Calculated properties

Formula & Space group & experiment & Functional & Result \\
\hline
orthorhombic I titania(001) surface & - & TiO2 (brookite, Pbca): mean surface energy 1 J/m² (calorimetry) & r2SCAN & surface energy per unit area 1.23 J m⁻² \\
FeCoSi2 & P21 & - & HSE06 & computed band gap 0.00 eV \\